Calculated properties

Compound	Symmetry	Theory	m*e along the lightest axis [m_e]	Effective electron mass mn* in the direction of largest mass [m_e]	Electron DOS mass [m_e]	Splitting between the lowest and next conduction bands at the conduction band minimum [eV]	Closest approach in energy of the next band to the lowest conduction band in the vicinity of the CBM [eV]	Effective hole mass mh* along the direction of smallest mass [m_e]
Zr₂Ni₂GaSb (zirconium nickel gallium antimonide)	P4̄m2	r²SCAN+rVV10	0.48	9.90	1.56	1.35	0.66	0.18